PET-MAD-S 1.6 (machine-learned potential) gives Na3LiNb4O12 (space group C2) (-1.5% biaxial strain in the (001) plane) a cell volume per atom of 13.1 Å³/atom. rVV10 gives alpha-GeSe (ε_biax = +1% in the (100) plane) an E(ε) − E(0) of 1.313 meV/atom and a mean biaxial stress (tension positive) of 0.811 GPa.